Computed values

Ga₂Co₆Mn₃Si [I4/mmm], +1% biaxial strain parallel to (001), zero out-of-plane strain | MACE-MPA-0 (machine-learned potential) | total energy per atom referenced to zero strain 2.775 meV/atom | ⟨σ_∥⟩ (tension positive) 3.749 GPa
HgSrPBr [Pmm2], under uniaxial strain of +1% in the [010] direction | PBE+D3(BJ) | total energy per atom referenced to zero strain 0.441 meV/atom | uniaxial stress (tension positive) 0.490 GPa
SnGe [R-3m], under biaxial strain of +1.5% in the (0001) plane | GFN1-xTB (tight binding) | total energy per atom referenced to zero strain 4.478 meV/atom | ⟨σ_∥⟩ (tension positive) 1.685 GPa
NiRu₃ [Cmc2₁], -3% [001] uniaxial strain, lateral dimensions fixed | PET-OMat-S (machine-learned potential) | total energy per atom referenced to zero strain 17.59 meV/atom | uniaxial stress (tension positive) -15.15 GPa
ZnSiN2 [P3m1], +2% biaxial strain in the (11-20) plane | DFT (PBE) | total energy per atom referenced to zero strain 8.862 meV/atom | ⟨σ_∥⟩ (tension positive) 6.522 GPa
platinum(IV) sulfide (PtS₂) [P-3m1], +2% biaxial strain parallel to (0001), zero out-of-plane strain | PET-MAD-S 1.6+D3(BJ) (machine-learned potential) (remark: doubtful: it relaxed to a cell whose proportions differ from the given one's by over 8%) | total energy per atom referenced to zero strain 10.32 meV/atom | ⟨σ_∥⟩ (tension positive) 4.354 GPa
Mo₂W₂SSe₇ [Cm], +1.5% biaxial strain parallel to (100), zero out-of-plane strain | CHGNet 0.3.0+D3(BJ) (machine-learned potential) | total energy per atom referenced to zero strain 6.838 meV/atom | ⟨σ_∥⟩ (tension positive) 3.437 GPa
Ga8P3As2Sb3 [Pm], +2.4% biaxial strain in the (100) plane, other dimensions held | DFT-LDA | total energy per atom referenced to zero strain 13.38 meV/atom | ⟨σ_∥⟩ (tension positive) 3.588 GPa
Ga4ScAlN6 [Cm], -1.2% uniaxial strain along [001] | PET-MAD-S 1.6 (machine-learned potential) | total energy per atom referenced to zero strain 1.214 meV/atom | uniaxial stress (tension positive) -2.714 GPa
SnMo₃S₈ [Pmm2], under biaxial strain of +1.2% in the (010) plane | PBE+D3(BJ) | total energy per atom referenced to zero strain 3.368 meV/atom | ⟨σ_∥⟩ (tension positive) 2.510 GPa
W₄SeTe₇ [Pm], under biaxial strain of -3% in the (001) plane | DFT-LDA | total energy per atom referenced to zero strain 25.55 meV/atom | ⟨σ_∥⟩ (tension positive) -6.195 GPa
Al₂Ga₃InSb₆ [Cm], under uniaxial strain of -2.4% in the [010] direction | DFT (PBEsol) | total energy per atom referenced to zero strain 4.273 meV/atom | uniaxial stress (tension positive) -1.904 GPa